First-principles data

At the DD-PBE0 on HSE06 geometries level, the O–O complex (ON–ON) in wurtzite AlN (charge +1, spin 1/2, about Cs symmetry, nucleus: N with 4 Al at 1.88 to 1.89 Å, 1.88 Å from the atom with the most spin) (remark: this charge is never the stable one) shows a ¹⁴N isotropic hyperfine coupling constant of 27.2 MHz, a dipolar hyperfine coupling T of ¹⁴N (A∥ = A_iso + 2T) of 1.89 MHz, a CQ(¹⁴N) of -0.38 MHz and a site spin magnetisation (Voronoi-cell integration) of 0.050 electrons.